* monoclinic Y₂PtSi (space group P2₁/m, monoclinic), (001) surface plane, film thickness 7.3 Å: PET-OMAD-S (machine-learned potential) surface formation energy 1.28 J m⁻²
* tetragonal Ta₄NiPt (space group I422, tetragonal): vdW-DF-cx atomic volume 16.4 Å3/atom
* monoclinic Sr₅N₂Se₂ (space group C2/m, monoclinic): DFT-PBEsol CBM effective mass 0.23 m₀
* haradaite (SrVSi₂O₇), N(O) (site 4 of 4), site fraction 1/28: WC total magnetization of the cell 3 μB, highest spin moment of any atom 0.999 μB
* trigonal HgZn₃Se₂Te₂ (space group P3m1, trigonal), In(Zn) (next to 4 Se), site fraction 1/12: r²SCAN+rVV10 (remark: doubtful: the moment doesn't fit the electron count, so bands are partly filled on this k-mesh) total magnetization of the cell 0.666 μB, highest spin moment of any atom 0.163 μB
* tetragonal FeGaAl (space group I4mm, tetragonal): SevenNet-l3i5 (machine-learned potential) wavenumber of the lowest-lying optical phonon at the Brillouin zone centre (negative if imaginary) 181.0 cm-1
* monoclinic Cd₄SnSe₅ (space group C2/m, monoclinic), neutral Vac(Cd) (site 1 of 2), periodic cell with 30 atoms: r²SCAN+D3(BJ)-ATM electronic density of states near the Fermi level (within about 0.4 eV) 0.181 states/eV per atom
* monoclinic CsAuF₄ (cesium tetrafluoroaurate) (space group C2/m, monoclinic): DD-r²SCANH theoretical largest energy gap near the Fermi level 7.304 eV, theoretical energy of the lowest unoccupied state relative to the highest occupied state 7.304 eV
* Cd5SSeTe3 (space group Cm), neutral Se interstitial, 30-atom cell: MS1 theoretical largest energy gap near the Fermi level 0.659 eV, theoretical energy of the lowest unoccupied state relative to the highest occupied state 0.659 eV
* Pt3Cu2Al3 (space group P4mm), neutral Al-on-Cu antisite (next to 8 Al and 4 Pt), 32-atom cell: DFT-PBEsol electronic density of states near the Fermi level (within about 0.4 eV) 0.379 states/eV per atom
* VWAsP (space group Pmn21), (010) surface, 11.4 Å film: PBEsol+DMFT max. long-lived d moment (PM state) 0.236 μB, largest instantaneous d-shell moment m_inst 1.893 μB, mass enhancement factor 1.147
* tetragonal Nb₃B₂ (space group P4/mbm, tetragonal), Ga(Nb) (12-fold site), site fraction 1/18: BEEF-vdW electronic density of states near the Fermi level (within about 0.4 eV) 0.348 states/eV per atom
* cubic V (vanadium) (space group Im3̄m, cubic), (111) surface plane, film thickness 7.7 Å: DFT-PBEsol surface formation energy 2.98 J m⁻² [experiment: V (bcc, Im-3m): mean surface energy 2.5 J/m²]
* D022 TiAl3 (space group I4/mmm), W substituting for Ti, 1 in 9: PET-OMat-S (machine-learned potential) ΔE_sub 0.77 eV
* SrNiIn4 (space group Cmcm), (110) surface, 8.6 Å film: r²SCAN+rVV10 electronic density of states near the Fermi level (within about 0.2 eV) 0.600 states/eV per atom
* K2NaMnCl6 (space group I4/m), neutral Cl vacancy (2-fold site), 30-atom cell: PBEsol+DMFT max. long-lived d moment (PM state) 4.802 μB, largest instantaneous d-shell moment m_inst 4.821 μB
* AgAlO2 (space group P63/mmc), (10-10) surface, 12.5 Å film: HISS conduction band minimum below the vacuum level 3.05 eV
* hexagonal Mg₃La₃Pt₂Pd (space group P6̄2m, hexagonal), (101̄0) surface plane, film thickness 13.2 Å: r²SCAN+SOC work function 2.63 eV
* tetragonal NbVCrCo (space group I4/mmm, tetragonal): DFT (LDA) (remark: doubtful: it includes the strain energy of another functional's geometry) E_mix (ref. V₂CrCo and Nb₂CrCo, both P4/mmm) 73.82 meV atom⁻¹
* hexagonal Sc₃Sn₅ (space group P6̄2m, hexagonal): DFT-PBEsol E_form -0.47 eV per atom
* tetragonal YbMnSb₂ (space group P4/nmm, tetragonal), Pb(Sb) (8-fold site), site fraction 1/16: DFT-HSE06 (remark: doubtful; 4f moments left out) total magnetization of the cell 2.75 μB, highest spin moment of any atom 4.296 μB
* monoclinic Pd₄AgO₈ (space group C2/m, monoclinic), (110) surface plane, film thickness 5.2 Å: AM05 (remark: doubtful: it includes the strain energy of another functional's geometry) surface formation energy 0.97 J m⁻²
* YRh2Zn3 (space group P6/mmm), Al substituting for Zn, 1 in 18: N12 electronic density of states near the Fermi level (within about 0.4 eV) 0.640 states/eV per atom
* orthorhombic GaAlBAs₃ (space group Imm2, orthorhombic): DFT (LDA) (remark: doubtful: it includes the strain energy of another functional's geometry) E_form -0.09 eV per atom